formula	space group	system	method	remark	result
Li2MgSiTe4	I-4, no. 82	-	DFT (PBEsol)	-	single-crystal elastic constant C33 34.59 GPa; single-crystal elastic constant C44 13.78 GPa; Poisson's ratio from the Hill-averaged bulk and shear moduli 0.346; longitudinal wave speed c_L in a polycrystal 3.167 km/s; polycrystalline shear wave velocity 1.535 km/s; Debye characteristic temperature from elastic data 165.0 K
Ti6PdSe2	P-62m, no. 189	in the Zr6PdSe2 lattice	DFT (PBEsol)	-	single-crystal elastic constant C33 90.58 GPa; single-crystal elastic constant C44 30.50 GPa; Poisson's ratio from the Hill-averaged bulk and shear moduli 0.224; longitudinal wave speed c_L in a polycrystal 4.112 km/s; polycrystalline shear wave velocity 2.454 km/s; Debye characteristic temperature from elastic data 300.5 K
Al3ScO6	R-3, no. 148	-	r2SCAN meta-GGA	-	single-crystal elastic constant C33 318.7 GPa; single-crystal elastic constant C44 118.4 GPa; Poisson's ratio from the Hill-averaged bulk and shear moduli 0.326; longitudinal wave speed c_L in a polycrystal 9.358 km/s; polycrystalline shear wave velocity 4.754 km/s; Debye characteristic temperature from elastic data 744.6 K
CaIr2Al7	I4/mmm	-	DFT (PBEsol)	-	single-crystal elastic constant C33 149.5 GPa; single-crystal elastic constant C44 55.34 GPa; Poisson's ratio from the Hill-averaged bulk and shear moduli 0.281; longitudinal wave speed c_L in a polycrystal 5.380 km/s; polycrystalline shear wave velocity 2.971 km/s; Debye characteristic temperature from elastic data 378.3 K
NiIr7	I4/mmm, no. 139	in the NiCu7 lattice	DFT (PBEsol)	-	single-crystal elastic constant C33 1260 GPa; single-crystal elastic constant C44 513.0 GPa; Poisson's ratio from the Hill-averaged bulk and shear moduli 0.308; longitudinal wave speed c_L in a polycrystal 7.387 km/s; polycrystalline shear wave velocity 3.894 km/s; Debye characteristic temperature from elastic data 579.9 K
Rh2Al3	P-3m1, no. 164	-	r2SCAN meta-GGA	-	single-crystal elastic constant C33 293.0 GPa; single-crystal elastic constant C44 47.60 GPa; Poisson's ratio from the Hill-averaged bulk and shear moduli 0.336; longitudinal wave speed c_L in a polycrystal 6.221 km/s; polycrystalline shear wave velocity 3.089 km/s; Debye characteristic temperature from elastic data 416.0 K
NbMnGa	P63/mmc, no. 194	-	r2SCAN meta-GGA	doubtful	single-crystal elastic constant C33 231.0 GPa; single-crystal elastic constant C44 63.56 GPa; orbital moment of the most magnetic element 0.021 Bohr magnetons; Poisson's ratio from the Hill-averaged bulk and shear moduli 0.256; longitudinal wave speed c_L in a polycrystal 5.499 km/s; polycrystalline shear wave velocity 3.149 km/s
LaAgAuGa2	P4/nmm	-	rVV10	-	single-crystal elastic constant C33 89.19 GPa; single-crystal elastic constant C44 30.12 GPa; Poisson's ratio from the Hill-averaged bulk and shear moduli 0.373; longitudinal wave speed c_L in a polycrystal 3.435 km/s; polycrystalline shear wave velocity 1.543 km/s; Debye characteristic temperature from elastic data 184.9 K
Ni2PdCuSn4	P-3m1, no. 164	-	DFT (PBEsol)	-	single-crystal elastic constant C33 177.6 GPa; single-crystal elastic constant C44 74.83 GPa; Poisson's ratio from the Hill-averaged bulk and shear moduli 0.326; longitudinal wave speed c_L in a polycrystal 4.508 km/s; polycrystalline shear wave velocity 2.291 km/s; Debye characteristic temperature from elastic data 292.7 K
Sr3Mg4Y	P4/mmm, no. 123	-	DFT (PBEsol)	-	single-crystal elastic constant C33 32.63 GPa; single-crystal elastic constant C44 23.36 GPa; Poisson's ratio from the Hill-averaged bulk and shear moduli 0.256; longitudinal wave speed c_L in a polycrystal 3.922 km/s; polycrystalline shear wave velocity 2.246 km/s; Debye characteristic temperature from elastic data 232.2 K
TiMo2TaS8	P-6m2, no. 187	-	GFN1-xTB (tight binding)	doubtful: it relaxed to a cell whose proportions differ from the given one's by over 8%	single-crystal elastic constant C33 85.93 GPa; single-crystal elastic constant C44 4.15 GPa; Poisson's ratio from the Hill-averaged bulk and shear moduli 0.339
MnAl6Si2	P-62m, no. 189	-	HISS	-	single-crystal elastic constant C33 144.2 GPa; single-crystal elastic constant C44 78.06 GPa; Poisson's ratio from the Hill-averaged bulk and shear moduli 0.243; longitudinal wave speed c_L in a polycrystal 7.804 km/s; polycrystalline shear wave velocity 4.546 km/s; Debye characteristic temperature from elastic data 609.3 K
ScMo2B6	P6/mmm, no. 191	-	r2SCAN meta-GGA	-	single-crystal elastic constant C33 381.5 GPa; single-crystal elastic constant C44 200.0 GPa; Poisson's ratio from the Hill-averaged bulk and shear moduli 0.209; longitudinal wave speed c_L in a polycrystal 9.304 km/s; polycrystalline shear wave velocity 5.644 km/s; Debye characteristic temperature from elastic data 893.4 K
CaTlO6I	P312, no. 149	-	DFT (PBEsol)	-	single-crystal elastic constant C33 93.67 GPa; single-crystal elastic constant C44 34.03 GPa; Poisson's ratio from the Hill-averaged bulk and shear moduli 0.314; longitudinal wave speed c_L in a polycrystal 4.760 km/s; polycrystalline shear wave velocity 2.477 km/s; Debye characteristic temperature from elastic data 341.5 K
ScInS2	P-3m1, no. 164	-	SG4	-	single-crystal elastic constant C33 114.8 GPa; single-crystal elastic constant C44 14.33 GPa; Poisson's ratio from the Hill-averaged bulk and shear moduli 0.311; longitudinal wave speed c_L in a polycrystal 4.418 km/s; polycrystalline shear wave velocity 2.316 km/s; Debye characteristic temperature from elastic data 276.5 K
Zr6Ge2N	P-31m, no. 162	-	DFT (PBEsol)	-	single-crystal elastic constant C33 184.7 GPa; single-crystal elastic constant C44 23.41 GPa; Poisson's ratio from the Hill-averaged bulk and shear moduli 0.386; longitudinal wave speed c_L in a polycrystal 4.577 km/s; polycrystalline shear wave velocity 1.974 km/s; Debye characteristic temperature from elastic data 245.2 K
Ir4Mg3Si	I4/mmm	-	HSE06 hybrid DFT	-	single-crystal elastic constant C33 306.4 GPa; single-crystal elastic constant C44 112.3 GPa; Poisson's ratio from the Hill-averaged bulk and shear moduli 0.258; longitudinal wave speed c_L in a polycrystal 5.142 km/s; polycrystalline shear wave velocity 2.936 km/s; Debye characteristic temperature from elastic data 404.2 K
Ni5In2Bi	I4/mmm	-	DFT (PBEsol)	-	single-crystal elastic constant C33 172.2 GPa; single-crystal elastic constant C44 73.40 GPa; Poisson's ratio from the Hill-averaged bulk and shear moduli 0.373
La3In3ZrTe8	R-3m, no. 166	in the Y3In3ZrTe8 lattice	r2SCAN meta-GGA	-	single-crystal elastic constant C33 53.05 GPa; single-crystal elastic constant C44 28.95 GPa; Poisson's ratio from the Hill-averaged bulk and shear moduli 0.212; longitudinal wave speed c_L in a polycrystal 3.152 km/s; polycrystalline shear wave velocity 1.905 km/s; Debye characteristic temperature from elastic data 191.8 K
COS	R3m, no. 160	-	r²SCAN+D3(BJ)	-	single-crystal elastic constant C33 31.12 GPa; single-crystal elastic constant C44 2.46 GPa; Poisson's ratio from the Hill-averaged bulk and shear moduli 0.258
FeIn3	P42/mnm	-	HSE06 hybrid DFT	doubtful: a missing or small moment may come from starting with too little spin, or none	single-crystal elastic constant C33 120.8 GPa; single-crystal elastic constant C44 68.08 GPa
Rb3K2LiSb2	R-3m, no. 166	-	DFT (PBEsol)	-	single-crystal elastic constant C33 31.05 GPa; single-crystal elastic constant C44 2.90 GPa; Poisson's ratio from the Hill-averaged bulk and shear moduli 0.296; longitudinal wave speed c_L in a polycrystal 2.595 km/s; polycrystalline shear wave velocity 1.396 km/s; Debye characteristic temperature from elastic data 137.3 K
Ag2ScGaS4	I-42m	-	r2SCAN meta-GGA	-	single-crystal elastic constant C33 73.93 GPa; single-crystal elastic constant C44 15.26 GPa; Poisson's ratio from the Hill-averaged bulk and shear moduli 0.409; longitudinal wave speed c_L in a polycrystal 4.441 km/s; polycrystalline shear wave velocity 1.743 km/s; Debye characteristic temperature from elastic data 207.4 K
NaAg2GaCl6	R3, no. 146	-	DFT (PBEsol)	-	single-crystal elastic constant C33 40.21 GPa; single-crystal elastic constant C44 9.13 GPa; Poisson's ratio from the Hill-averaged bulk and shear moduli 0.383; longitudinal wave speed c_L in a polycrystal 3.487 km/s; polycrystalline shear wave velocity 1.519 km/s; Debye characteristic temperature from elastic data 181.6 K